Calculated properties

Task: estimate the PET-MAD-S 1.6 (machine-learned potential) result for Pt6TiIn (P4/mmm).
Answer: stiffness matrix element C44 83.55 GPa, Voigt-Reuss-Hill Poisson ratio ν_VRH 0.310, longitudinal wave speed c_L in a polycrystal 4.006 km s⁻¹, polycrystalline transverse sound velocity 2.100 km s⁻¹ and Debye temperature Θ_D from the average sound velocity 279.5 K

Q: What does SevenNet-0 (machine-learned potential) give for Sr6CSeCl6 (P4/mmm)?
A: The stiffness matrix element C44 is 10.29 GPa, the Voigt-Reuss-Hill Poisson ratio ν_VRH is 0.292, the longitudinal wave speed c_L in a polycrystal is 4.333 km s⁻¹, the polycrystalline transverse sound velocity is 2.350 km s⁻¹ and the Debye temperature Θ_D from the average sound velocity is 250.8 K.

Q: What does SevenNet-0 (machine-learned potential) give for Ni3TiGe2 (P6_3/mmc)?
A: The stiffness matrix element C44 is 19.38 GPa, the Voigt-Reuss-Hill Poisson ratio ν_VRH is 0.425, the longitudinal wave speed c_L in a polycrystal is 4.996 km s⁻¹, the polycrystalline transverse sound velocity is 1.799 km s⁻¹ and the Debye temperature Θ_D from the average sound velocity is 259.2 K.

Q: What does MACE-MPA-0 (machine-learned potential) give for B5N4P (I-4m2) (remark: doubtful: it relaxed to a cell whose proportions differ from the given one's by over 8%)?
A: The stiffness matrix element C44 is 235.9 GPa, the Voigt-Reuss-Hill Poisson ratio ν_VRH is 0.235, the H_V (empirical estimate) is 31.52 GPa, the longitudinal wave speed c_L in a polycrystal is 13.36 km s⁻¹, the polycrystalline transverse sound velocity is 7.865 km s⁻¹ and the Debye temperature Θ_D from the average sound velocity is 1360 K.

Q: What does PET-MAD-S 1.6+D3(BJ) (machine-learned potential) give for CFN (I4mm)?
A: The stiffness matrix element C44 is 1.20 GPa and the Voigt-Reuss-Hill Poisson ratio ν_VRH is 0.338.

Task: estimate the PET-OMat-S (machine-learned potential) result for Al4VCr3 (P4/mmm).
Answer: stiffness matrix element C44 110.7 GPa, Voigt-Reuss-Hill Poisson ratio ν_VRH 0.265, longitudinal wave speed c_L in a polycrystal 6.431 km s⁻¹, polycrystalline transverse sound velocity 3.636 km s⁻¹ and Debye temperature Θ_D from the average sound velocity 499.0 K

Task: estimate the SevenNet-0 (machine-learned potential) result for GaRu3Cr2 (P4/mmm).
Answer: stiffness matrix element C44 46.66 GPa, Voigt-Reuss-Hill Poisson ratio ν_VRH 0.404, longitudinal wave speed c_L in a polycrystal 5.601 km s⁻¹, polycrystalline transverse sound velocity 2.250 km s⁻¹ and Debye temperature Θ_D from the average sound velocity 320.6 K

Q: What does MACE-MPA-0 (machine-learned potential) give for Fe2Mn4GeSi (P-4m2)?
A: The stiffness matrix element C44 is 132.2 GPa, the Voigt-Reuss-Hill Poisson ratio ν_VRH is 0.260, the longitudinal wave speed c_L in a polycrystal is 5.724 km s⁻¹, the polycrystalline transverse sound velocity is 3.262 km s⁻¹ and the Debye temperature Θ_D from the average sound velocity is 480.4 K.

Task: estimate the SevenNet-0 (machine-learned potential) result for BiTi2Zr2Sb (I4mm).
Answer: stiffness matrix element C44 32.58 GPa, Voigt-Reuss-Hill Poisson ratio ν_VRH 0.400, longitudinal wave speed c_L in a polycrystal 4.279 km s⁻¹, polycrystalline transverse sound velocity 1.748 km s⁻¹ and Debye temperature Θ_D from the average sound velocity 212.4 K

Q: What does PET-MAD-S 1.6 (machine-learned potential) give for CdBeGe2As4 (I-42m)?
A: The stiffness matrix element C44 is 47.55 GPa, the Voigt-Reuss-Hill Poisson ratio ν_VRH is 0.264, the longitudinal wave speed c_L in a polycrystal is 4.656 km s⁻¹, the polycrystalline transverse sound velocity is 2.638 km s⁻¹ and the Debye temperature Θ_D from the average sound velocity is 309.4 K.

Task: estimate the PET-MAD-S 1.6 (machine-learned potential) result for Na2BaBe2F8 (R-3m).
Answer: stiffness matrix element C44 11.28 GPa, Voigt-Reuss-Hill Poisson ratio ν_VRH 0.351, longitudinal wave speed c_L in a polycrystal 4.457 km s⁻¹, polycrystalline transverse sound velocity 2.134 km s⁻¹ and Debye temperature Θ_D from the average sound velocity 310.1 K

Q: What does SevenNet-l3i5 (machine-learned potential) give for AgCaCl4 (I4/mcm)?
A: The stiffness matrix element C44 is 8.95 GPa, the Voigt-Reuss-Hill Poisson ratio ν_VRH is 0.363, the longitudinal wave speed c_L in a polycrystal is 3.918 km s⁻¹, the polycrystalline transverse sound velocity is 1.817 km s⁻¹ and the Debye temperature Θ_D from the average sound velocity is 208.2 K.